We ran rev-vdW-DF2 on the atomic B adsorbate on the Cu(110) slab (most favorable site, 1.8 B atoms nm⁻²) and found that its B vib. freq. (fixed host, min. of 3 modes) is 340 cm-1, its median of the three boron vibration frequencies in the rigid-lattice approximation is 452 cm-1 and its wavenumber ν̃ of the highest of three localised boron vibrations in a static lattice is 457 cm-1.

We ran rev-vdW-DF2 on interstitial boron under the surface of ferromagnetic nickel(111) (2.1 boron atoms per nm², in the most stable of the sites lying up to 2.15 Å under the surface) and found that its B vib. freq. (fixed host, min. of 3 modes) is 590 cm-1, its median of the three boron vibration frequencies in the rigid-lattice approximation is 594 cm-1 and its wavenumber ν̃ of the highest of three localised boron vibrations in a static lattice is 672 cm-1.

When subsurface interstitial B under the stepped Rh(211) surface (1.4 B atoms/nm², most stable site up to 2.15 Å deep) is calculated with rev-vdW-DF2, the B vib. freq. (fixed host, min. of 3 modes) is 550 cm-1, the median of the three boron vibration frequencies in the rigid-lattice approximation is 587 cm-1 and the wavenumber ν̃ of the highest of three localised boron vibrations in a static lattice is 614 cm-1.